Computed values

- zincblende SiC, Si vacancy neighboring O incorporated on the C sublattice (V_{Si}–O_{C}), 3C phase, -1 charge state, spin-1/2 state, near-Cs symmetry: DD-PBE0 on HSE06 geometries summed spin population Σρ(C) 0.95 electrons, summed spin population Σρ(O) 0.00 electrons, summed spin population Σρ(Si) 0.05 electrons
- monoclinic Ga2O3, C interstitial (C_{i}), Q = +3, S = 1/2, point group ~Cs: r²SCAN on HSE06 geometries (remark: this charge is never the stable one) summed spin population Σρ(C) 0.57 electrons, summed spin population Σρ(Ga) 0.08 electrons, summed spin population Σρ(O) 0.35 electrons
- beta-Si3N4, C interstitial (C_{i}), Q = -1, S = 1/2, point group ~Cs: r²SCAN on HSE06 geometries summed spin population Σρ(C) 0.03 electrons, summed spin population Σρ(N) 0.91 electrons, summed spin population Σρ(Si) 0.07 electrons
- α-quartz SiO2, N incorporated on the O sublattice neighboring C incorporated on the O sublattice (N_{O}–C_{O}), 0 charge state, S = 1/2, symmetry close to C1: PBEsol on HSE06 geometries summed spin population Σρ(C) 0.61 electrons, summed spin population Σρ(N) 0.19 electrons, summed spin population Σρ(O) 0.11 electrons, summed spin population Σρ(Si) 0.09 electrons
- m-HfO2, N incorporated on the O sublattice neighboring C incorporated on the O sublattice (N_{O}–C_{O}), defect charge 0, S = 1/2, O positions (4 × Hf, d_avg = 2.20 Å) and (3 × Hf, d_avg = 2.08 Å), ~C1 point symmetry: PBEsol on HSE06 geometries (remark: this charge is never the stable one) summed spin population Σρ(C) 0.53 electrons, summed spin population Σρ(Hf) 0.15 electrons, summed spin population Σρ(N) 0.16 electrons, summed spin population Σρ(O) 0.16 electrons
- diamond cubic Si (space group Fd-3m), F interstitial neighboring the C interstitial (F_{i}–C_{i}), Q = 0, S = 1/2, point group ~Cs: PBEsol on HSE06 geometries (remark: sensitive to the k-mesh) summed spin population Σρ(C) 0.32 electrons, summed spin population Σρ(F) 0.00 electrons, summed spin population Σρ(Si) 0.68 electrons
- Si2N2O (space group Cmc21), C on N's site next to interstitial H, charge -1, spin 1/2, about C1 symmetry: HSE06 (remark: this charge is never the stable one) summed spin population Σρ(C) 0.35 electrons, summed spin population Σρ(H) 0.36 electrons, summed spin population Σρ(N) 0.09 electrons, summed spin population Σρ(O) 0.07 electrons, summed spin population Σρ(Si) 0.13 electrons
- cubic diamond (C), N interstitial (N_{i}), spin-1/2 center with charge 0 and roughly C_2v symmetry: r²SCAN on HSE06 geometries summed spin population Σρ(C) 0.99 electrons, summed spin population Σρ(N) 0.01 electrons
- monoclinic ZrO2 (space group P21/c), interstitial C, charge +3, spin 1/2, about C1 symmetry: DD-PBE0 on HSE06 geometries (remark: this charge is never the stable one) summed spin population Σρ(C) 0.58 electrons, summed spin population Σρ(O) 0.36 electrons, summed spin population Σρ(Zr) 0.05 electrons
- zincblende Si0.5Ge0.5 (space group F-43m), C interstitial (C_{i}), spin-1/2 center in the ordered alloy, -1 charge state, symmetry close to Cs: PBEsol on HSE06 geometries summed spin population Σρ(C) 0.01 electrons, summed spin population Σρ(Ge) 0.62 electrons, summed spin population Σρ(Si) 0.36 electrons